DFT results

Compound & Symmetry & Case & Functional & Remark & Result \\
\hline
electron-impact dissociative attachment of TeO$_{2}$Cl$_{2}$ gas forming TeOCl$_{2}$ and O⁻ & - & - & CCSD(T)//ωB97X-D3(BJ) & not checked against measurements & 0 K thermochemical threshold energy 0.73 eV \\
the aqueous equilibrium [Y(OH)(H2O)7]²⁺ ⇌ [Y(OH)2(H2O)5]⁺ + H2O + H⁺ & - & - & PBE0-D3(BJ)/SMD//B3LYP-D4 with no outer waters and a literature proton hydration energy & the same calculation in ωB97M-V/SMD missed its lab check; the method's mean absolute error on like measurements is 4.1 log units & pKa (25 °C) 9.7 \\
perovskite-type SrTiO$_{3}$ & - & epitaxial (110) film, 0% in-plane biaxial strain, R3c symmetry & r²SCAN+rVV10 & not checked against measurements; its symmetry isn't settled & mean strontium–ligand distance 2.743 Å; minimum Sr bond distance d$_{min}$ 2.647 Å; effective number of neighbours coordinating strontium 11.7; maximum displacement of strontium atoms from their ideal sites 0.04 Å; mean titanium–ligand distance 1.949 Å; minimum Ti bond distance d$_{min}$ 1.917 Å \\
AlMe2Cl adsorbed on bare α-Al2O3(0001) & - & associative (non-dissociative) adsorption at 0.73 nm⁻² & HSE06-D3//r²SCAN+rVV10 & not checked against measurements; counts from the monomer, though the vapour can be largely dimers & binding energy to the surface (negative if bound) -4.56 eV \\
(Li, Nb)-codoped w-GaN with Li on 4.17% and Nb on 4.17% of cation sites & - & cell and ions relaxed to zero stress, single Ga$_{44}$Li$_{2}$Nb$_{2}$N$_{48}$ SQS cell & r²SCAN+rVV10 & - & effective number of nearest neighbors of N 4.0; mean N bond length 1.948 Å \\
bare Ru(0001) & - & ordered monolayer of the sulfonic acid C18H38O3S (R-SO3H → RSO3* + ½ H2, R = octadecyl), 4.54 molecules per nm², 2 per cell & rev-vdW-DF2 & this kind of calculation missed its lab check & height of the monolayer's topmost atom above that of the uncoated surface, excluding hydrogen atoms 20.8 Å \\
gas-phase reaction Zr(NEtMe)(OMe)3 → Zr(NEtMe)(OMe)2 + OMe & - & - & PBE0-D3(BJ) & not checked against measurements & bond dissociation enthalpy at 298 K 446.0 kJ mol⁻¹; reaction entropy change at 298 K, 1 bar 174 J/(mol K) \\
dissociation of adsorbed Rh(C$_{2}$H$_{5}$)(PF$_{3}$)$_{2}$ into adsorbed Rh(C$_{2}$H$_{4}$)(PF$_{3}$)$_{2}$ and H on the Al/Rh-terminated RhAl(110) surface & - & - & rev-vdW-DF2 & this method puts whole depositions too far uphill & reaction energy with each species adsorbed separately -0.34 eV \\
otherwise H-saturated Si(001)(2×1) & - & reaction SiH2Cl2(g) → SiH2Cl* + Cl* (dissociative adsorption; SiH2Cl goes to the P atom and Cl to the Si atom) at the two atoms of one dimer (bare Si and bare P), lateral cell area of 2.36 nm² & HSE06-D3(BJ)//r²SCAN+rVV10 & not checked against measurements & adsorption energy before reaction, E(adsorbed) − E(separated) -0.50 eV \\
adsorbed CHC on the Si-terminated (112) surface of tetragonal WSi$_{2}$ & - & lateral cell area: 1.24 nm² & rev-vdW-DF2 & not checked against measurements; the surface itself rearranges & E$_{f}$ per adsorbate at 11.3 nm⁻² (average, referenced to CH$_{4}$(g) and H$_{2}$(g)) 3.43 eV; E$_{f}$ per adsorbate at 12.9 nm⁻² (average, referenced to CH$_{4}$(g) and H$_{2}$(g)) 3.59 eV \\
molecular O$_{2}$ at an interstitial site in a-InGaZnO$_{4}$ generated with a cooling rate of 270 K/ps & - & site by a void, relaxed structure for q = 0: triplet O$_{2}$, zero metal coordination on each O & DFT (r2SCAN) & a learned potential made the glass; not checked against measurements, and a related check on crystals missed; one site in one model; includes a lasting rearrangement of the glass & correlation energy U including structural relaxation -0.11 eV \\
Y3Pd4 & R-3 & r2SCAN structure & PBEsol + Boltzmann transport with a constant mean free path & the same calculation in r2SCAN missed its lab check; the mean Hall coefficient's sign depends on the scattering that is assumed & weak-field ordinary Hall coefficient at 295 K with the magnetic field along the a axis -0.011 ×10⁻¹⁰ m³/C; low-field ordinary Hall coeff. (295 K, B ∥ c, n-type negative) 2.31 ×10⁻¹⁰ m³/C; 295 K ordinary Hall coeff. (low field, avg. over directions, − for electrons, + for holes) 0.761 ×10⁻¹⁰ m³/C \\